AlSeI (C2/m), point defect Te_I, 1 in 12
functional: r2SCAN+D3(BJ)
unit cell dimension a: 15.00 Å
length of lattice vector b: 3.887 Å
unit cell dimension c: 7.151 Å
mean nearest-neighbor distance dNN of the dopant site: 2.520 Å
relative change in volume per atom: -0.185 %

CrCo5As (P4/mmm)
functional: DFT-PBEsol
unit cell dimension a: 3.541 Å
unit cell dimension c: 6.254 Å

mitrofanovite Pt3Te4 (R-3m), point defect N_Te (site 2 of 2), 1 in 16
functional: DFT-r2SCAN
unit cell dimension a: 3.954 Å
unit cell dimension c: 37.23 Å
mean dopant-site bond length (CN = 3): 2.026 Å
relative change in volume per atom: -1.992 %

Y2AuZn5 (P2_1/m)
functional: DFT-r2SCAN
unit cell dimension a: 4.197 Å
length of lattice vector b: 8.931 Å
unit cell dimension c: 8.285 Å

Mn2AlZn (P4/mmm)
functional: DFT-r2SCAN
remark: doubtful: the k-mesh, or the interpolation on it, may be too coarse
unit cell dimension a: 2.721 Å

Zr3Ta2Ge3 (P63/mcm)
functional: DFT-r2SCAN
unit cell dimension a: 7.923 Å
unit cell dimension c: 5.438 Å

FeCo4Pt5 (Pmmm)
functional: DFT-PBEsol
unit cell dimension a: 2.660 Å
length of lattice vector b: 3.672 Å
unit cell dimension c: 13.32 Å
volumetric mass density: 16.17 g/cm^3
mean distance to the closest neighbouring atom: 2.624 Å
average distance between Pt and its 12 nearest neighbours: 2.640 Å

Co2Pt2Ni3 (P-1)
functional: DFT-PBEsol
unit cell dimension a: 3.593 Å
length of lattice vector b: 4.432 Å
unit cell dimension c: 5.771 Å
volumetric mass density: 13.67 g/cm^3
mean distance to the closest neighbouring atom: 2.522 Å
average distance between Pt and its 12 nearest neighbours: 2.567 Å

monoclinic WP2, point defect Y_W, 1 in 12
functional: DFT-r2SCAN
unit cell dimension a: 8.595 Å
length of lattice vector b: 3.233 Å
unit cell dimension c: 7.502 Å
mean dopant-site bond length (CN = 11): 2.828 Å
relative change in volume per atom: 3.170 %

ZrSi2 (C2/c), point defect Mn_Zr, 1 in 10
functional: DFT-r2SCAN
unit cell dimension a: 3.679 Å
length of lattice vector b: 14.81 Å
unit cell dimension c: 3.651 Å
mean dopant-site bond length (CN = 10): 2.753 Å
relative change in volume per atom: -1.037 %

GdCoSi3 (I4mm), point defect Bi_Si (5-fold site), 1 in 15
functional: DFT-PBEsol
unit cell dimension a: 4.097 Å
unit cell dimension c: 9.551 Å
mean nearest-neighbor distance dNN of the dopant site: 2.436 Å
relative change in volume per atom: 4.381 %

monoclinic wolframite ScNbO4, point defect Ir_Nb, 1 in 4
functional: DFT-HSE06
unit cell dimension a: 4.783 Å
length of lattice vector b: 5.653 Å
unit cell dimension c: 5.100 Å
mean dopant-site bond length (CN = 6): 1.960 Å
relative change in volume per atom: -0.604 %

ordered Mg0.5Cd0.5Se0.25Te0.75 (Pmm2)
functional: DFT-HSE06
unit cell dimension a: 4.534 Å
length of lattice vector b: 9.072 Å
unit cell dimension c: 6.346 Å

Zn4SeTe3 (P-43m), Sb substituting for Zn, 1 in 16
functional: DFT-r2SCAN
unit cell dimension a: 6.054 Å
mean dopant-site bond length (CN = 4): 2.973 Å
relative change in volume per atom: 2.504 %

Li4ZnN2 (C2/m)
functional: DFT-PBEsol
unit cell dimension a: 6.242 Å
length of lattice vector b: 3.603 Å
unit cell dimension c: 6.670 Å
volumetric mass density: 2.822 g/cm^3
mean distance to the closest neighbouring atom: 1.955 Å
average distance between Zn and its 2 nearest neighbours: 1.829 Å

Ca4MgAu (F-43m), point defect Al_Mg, 1 in 4
functional: DFT-r2SCAN
unit cell dimension a: 14.52 Å
mean dopant-site bond length (CN = 12): 3.453 Å
relative change in volume per atom: -2.292 %

WTlO4 (Cmmm)
functional: DFT-r2SCAN
unit cell dimension a: 7.325 Å
length of lattice vector b: 7.460 Å
unit cell dimension c: 3.067 Å
volumetric mass density: 8.963 g/cm^3
mean distance to the closest neighbouring atom: 1.992 Å
average distance between W and its 6 nearest neighbours: 1.951 Å

CsZnAs (C2/m), point defect Sn_As, 1 in 12
functional: DFT-r2SCAN
unit cell dimension a: 14.71 Å
length of lattice vector b: 4.198 Å
unit cell dimension c: 6.790 Å
mean dopant-site bond length (CN = 3): 2.658 Å
relative change in volume per atom: 1.656 %

ScAgZrSe4 (Imma), Te substituting for Se (next to 1 Ag, 2 Sc and 1 Zr), 1 in 32
functional: DFT-r2SCAN
unit cell dimension a: 7.936 Å
length of lattice vector b: 7.984 Å
unit cell dimension c: 11.26 Å
mean dopant-site bond length (CN = 4): 2.845 Å
relative change in volume per atom: 0.673 %

InNbO4 (P2/c), point defect Mo_In, 1 in 4
functional: DFT-r2SCAN
unit cell dimension a: 4.824 Å
length of lattice vector b: 5.782 Å
unit cell dimension c: 5.161 Å
mean dopant-site bond length (CN = 6): 2.111 Å
relative change in volume per atom: -0.831 %

In6P2As3Sb (P1)
functional: DFT-r2SCAN
unit cell dimension a: 4.324 Å
length of lattice vector b: 7.498 Å
unit cell dimension c: 11.45 Å

ordered In0.5Al0.5N (Pm), point defect C_N (site 2 of 8), 6.25% C
functional: DFT-r2SCAN
unit cell dimension a: 7.917 Å
length of lattice vector b: 3.273 Å
unit cell dimension c: 7.985 Å
mean dopant-site bond length (CN = 4): 2.095 Å
relative change in volume per atom: 0.642 %

Ba3Pb2Nb4O15 (P3m1)
functional: DFT-HSE06
unit cell dimension a: 5.752 Å
unit cell dimension c: 11.70 Å
volumetric mass density: 7.124 g/cm^3
mean distance to the closest neighbouring atom: 2.061 Å
average distance between Ba and its 12 nearest neighbours: 2.882 Å

Ag4CdGe2S7 (Cc), point defect Se_Ge (site 2 of 2), 1 in 4
functional: DFT-r2SCAN
unit cell dimension a: 18.00 Å
length of lattice vector b: 6.854 Å
unit cell dimension c: 10.49 Å
mean dopant-site bond length (CN = 4): 2.448 Å
relative change in volume per atom: 1.534 %

Pt2Cu (P3m1)
functional: DFT-r2SCAN
unit cell dimension a: 5.443 Å
unit cell dimension c: 6.654 Å

Ti2MnFe (Fm-3m)
functional: DFT-r2SCAN
remark: doubtful
unit cell dimension a: 5.920 Å

Ti2Ta2C3 (C2/m)
functional: DFT-r2SCAN
unit cell dimension a: 10.37 Å
length of lattice vector b: 3.117 Å
unit cell dimension c: 5.326 Å
volumetric mass density: 9.729 g/cm^3
mean distance to the closest neighbouring atom: 2.128 Å
lattice angle β of the conventional cell: 101.7 degrees

SrLaNi10 (Pmmm)
functional: DFT-PBEsol
unit cell dimension a: 3.899 Å
length of lattice vector b: 4.944 Å
unit cell dimension c: 8.557 Å

LaNbMnGe2 (I-4m2)
functional: DFT-PBEsol
unit cell dimension a: 4.042 Å
unit cell dimension c: 11.74 Å
volumetric mass density: 7.477 g/cm^3
mean distance to the closest neighbouring atom: 2.694 Å
shortest nearest-neighbor distance: 2.580 Å

Au4In3Sb (I4/mmm)
functional: DFT-r2SCAN
unit cell dimension a: 5.679 Å
unit cell dimension c: 11.38 Å

Mn2Ge (P6_3/mmc), point defect As_Ge, 16.7% As
functional: DFT-PBEsol
unit cell dimension a: 4.099 Å
unit cell dimension c: 4.971 Å
mean dopant-site bond length (CN = 11): 2.541 Å
relative change in volume per atom: -0.639 %

RhNiCu2 (I-4m2), point defect Co_Rh, 1 in 8
functional: DFT-r2SCAN
unit cell dimension a: 3.660 Å
unit cell dimension c: 7.073 Å
mean dopant-site bond length (CN = 12): 2.530 Å
relative change in volume per atom: -0.762 %